formula  space group  theory  average Drude plasma frequency [eV]
monoclinic intermetallic Co2Al9  P2_1/c  r²SCAN, from the Fermi surface  3.14